According to LAK on r2SCAN geometries, an O atom (neighbours Zn at 1.86 Å (which has 4 O), In at 2.17 Å (6 O), Ga at 2.21 Å (5 O), In at 2.21 Å (5 O); 2.59 Å from the defect) at an O vacancy (charge +1; the missing O was bonded to 2 In and 2 Zn; nearest metals In at 1.8 Å, In at 2.1 Å, Zn at 2.2 Å, Zn at 2.3 Å and Ga at 3.4 Å) in amorphous InGaZnO4 of low density (5.24 g/cm³) (remark: a learned potential made the glass; this form is never the stable one in HSE06) has a s-projected atomic spin population (PAW sphere) of 0.004 electrons and a p-electron spin moment of the atom within its PAW sphere of 0.043 electrons.